DFT results

Calculations on hexagonal CuFeO2 with r2SCAN+U yield an electron effective mass of 3.30 m0. Calculations on Na2NiCl5 [P21/m] with r2SCAN+U+rVV10 yield an electron effective mass of 2.60 m0. Calculations on silver copper bromide (AgCuBr2) [Cm] with r2SCAN+rVV10 yield an electron effective mass of 0.38 m0. Calculations on K2MoO4 [C2/m] with r²SCAN yield an electron effective mass of 3.50 m0. Calculations on KScSiS4 [P2_1] with r²SCAN yield an electron effective mass of 2.50 m0. Calculations on HgRh(SO4)2 [P-1] with r²SCAN yield an electron effective mass of 4.30 m0. With r2SCAN+rVV10, we obtain for ordered InAs0.75P0.25 [P-43m] an electron effective mass of 0.03 m0. With r2SCAN+rVV10, we obtain for AtI [Cmcm] an electron effective mass of 0.97 m0. Calculations on K2Sn(AsO4)2 [P-3] with r²SCAN yield an electron effective mass of 0.54 m0. Calculations on magnesium aluminum oxide (MgAl2O4) [R3m] with r²SCAN yield an electron effective mass of 0.59 m0. Calculations on GdFeTeO6 [P-31c] with r2SCAN+U yield an electron effective mass of 16.00 m0. Calculations on gold iridium selenide (AuIrSe4) [P2/m] with r²SCAN yield an electron effective mass of 0.34 m0. With r²SCAN, we obtain for the K-Cd-Sn compound K2CdSn [Cmcm] an electron effective mass of 0.54 m0. With r2SCAN+rVV10, we obtain for potassium indium selenide (KInSe2) [C2/c] an electron effective mass of 0.25 m0. Calculations on Co3Cr3Sb2O16 [P1] with r2SCAN+U yield an electron effective mass of 7.40 m0. With r²SCAN, we obtain for Sr3PuN4 [Fmm2] an electron effective mass of 2.90 m0. Calculations on Cs3NdBi2Te6 [C2/m] with r2SCAN+rVV10 yield an electron effective mass of 0.52 m0. With r2SCAN+rVV10, we obtain for Bi3B5O12 [Pnma] an electron effective mass of 1.20 m0. With r²SCAN, we obtain for DyAlO3 [Pnma] an electron effective mass of 1.80 m0. Calculations on Ba3AsCl3 [Pm-3m] with r2SCAN+rVV10 yield an electron effective mass of 0.52 m0. Calculations on tetragonal CsPb2Cl5 with r2SCAN+rVV10 yield an electron effective mass of 0.76 m0. With r²SCAN, we obtain for RaCa2(CO3)2F2 [Cmcm] an electron effective mass of 1.70 m0. With r²SCAN, we obtain for Li2ZnGeS4 [Pna2_1] an electron effective mass of 1.10 m0. Calculations on spinel CuAl5S8 with r²SCAN yield an electron effective mass of 0.54 m0. Calculations on BaAgZrF7 [Pnma] with r²SCAN yield an electron effective mass of 0.73 m0. Calculations on Ni5V2O8(OH)4 [C2/m] with r2SCAN+U yield an electron effective mass of 9.50 m0. With r2SCAN+rVV10, we obtain for SbPoBr [P3m1] an electron effective mass of 0.12 m0. Calculations on C14H18F4I2N2S2 [P-1] with r2SCAN+rVV10 yield an electron effective mass of 2.50 m0. Calculations on WSI [F-43m] with r²SCAN yield an electron effective mass of 0.76 m0. With r²SCAN, we obtain for lanthanum yttrium oxide (LaYO3) [P2_1/m] an electron effective mass of 0.67 m0. With r²SCAN, we obtain for RbMoO3(IO3) [Pna2_1] an electron effective mass of 3.00 m0. Calculations on barium mercury neptunium bromide (BaHgNpBr6) [P312] with r2SCAN+rVV10 yield an electron effective mass of 16.00 m0.